## α-cristobalite SiO2(101) with 4.9 single silanols per nm², reaction Al-O-H* + TiCl4 → Al-O-TiCl3* + HCl (next cycle's ligand exchange; following O-H* + AlMe3 → O-AlMe2* + CH4 and then O-AlMe2* + H2O → O-AlMe(OH)* + CH4 and then O-AlMe(OH)* + H2O → O-Al(OH)2* + CH4; the grafted Al is bonded to one O and one OH of the surface), 1.63 nm² cell
transition-state theory on rev-vdW-DF2//r²SCAN+rVV10 results
remark: r2SCAN+rVV10 missed its lab check on barriers; the starting surface has a lower form
log10 of the number of barrier crossings per second per free site from the gas at 1 Torr and 300 °C: 4.2
log10 of the number of barrier crossings per second per free site from the gas at 1 Torr and 400 °C: 3.8
decadic logarithm of the unimolecular rate constant (s⁻¹) for reaction of the adsorbed complex at 100 °C: 6.7
decadic logarithm of the unimolecular rate constant (s⁻¹) for reaction of the adsorbed complex at 200 °C: 8.1
decadic logarithm of the unimolecular rate constant (s⁻¹) for reaction of the adsorbed complex at 300 °C: 9.1
decadic logarithm of the unimolecular rate constant (s⁻¹) for reaction of the adsorbed complex at 400 °C: 9.7

## hydroxylated m-HfO₂(1̄11) slab carrying 2.3 terminal OH and 2.3 bridging OH groups per square nanometre, reaction O-H* + GeF4 → O-GeF3* + HF (first ligand exchange), in-plane supercell area of 1.31 nm²
HSE06-D3(BJ)//r²SCAN+rVV10 results
remark: not checked against measurements; other bonds change too
reactant adsorption energy (negative if bound): -2.85 eV